DFT results

Calculations on the band of the Si-N stretch of NH2 bonded to Hf and Si (2 modes per cell) at the reacting site after the step N-H* + HfCl4 → N-HfCl3* + HCl on low-cristobalite SiO₂(101) (NH₂ coverage: 4.9 nm⁻²) (1.6 nm² cell) with rev-vdW-DF2 (remark: not checked against measurements; one of several forms of this termination; the product may have lower forms) yield an infrared intensity (per cell, field normal to the surface) of 45 km/mol.